Computed values

Q: What does HSE06 give for BaZnO2 (Cmcm)?
A: The computed band gap is 3.87 eV.

Q: What does rVV10 give for MgZnAsI (R3̄m, No. 166)?
A: The computed band gap is 0.63 eV.

Task: estimate the HSE06 result for Sr4Te3 (R-3m) (+2% uniaxial strain along [11-20], other dimensions held).
Answer: computed band gap 0.00 eV

Task: estimate the HSE06 result for CsRbK₂Cd₄As₄ (C2/m, No. 12) (+2.4% uniaxial strain along [001]).
Answer: computed band gap 0.38 eV

Task: estimate the WC result for BaSc₂S₂Se₂ (Cccm, No. 66).
Answer: computed band gap 2.16 eV

Q: What does PBEsol give for Pb₂Ti₃O₈ (C2/m, No. 12) (+1% biaxial strain in the (010) plane)?
A: The computed band gap is 1.60 eV.

Q: What does HSE06 give for MgSO4 (Pmn21)?
A: The computed band gap is 7.81 eV.

Task: estimate the HSE06 result for AlCd (P6̄m2, No. 187) (3 + 3 superlattice).
Answer: computed band gap 0.00 eV

Q: What does AM05 give for SrNbO3 (R-3c)?
A: The computed band gap is 0.00 eV.

Task: estimate the r²SCAN+rVV10 result for Cu₃Rh (Immm, No. 71).
Answer: computed band gap 0.00 eV

Q: What does vdW-DF-cx give for FeCoNi₂ (P4/mmm, No. 123)?
A: The computed band gap is 0.00 eV.

Q: What does PBEsol give for KNaTeBr₆ (P312, No. 149) (+1% uniaxial strain along [11-20], other dimensions held)?
A: The computed band gap is 2.63 eV.

Experiment gives unstrained GeO2 (rutile, P42/mnm) an optical gap of 5.35 eV (direct-allowed transition).
Q: What does PBEsol give for rutile GeO₂ (+2.4% uniaxial strain along [110], other dimensions held)?
A: The computed band gap is 1.38 eV.

Measurements on SrO (Fm-3m) find a band gap of 5.77 eV.
Task: estimate the TM result for SrO (P63/mmc) (started as wurtzite).
Answer: computed band gap 2.28 eV

Q: What does HSE06 give for MgMn₃SeTe₃ (C2, No. 5) (on the lattice of MgMn3STe3)?
A: The computed band gap is 2.34 eV.

Task: estimate the r2SCAN result for SrFeIrP₂ (I4̄m2, No. 119).
Answer: computed band gap 0.00 eV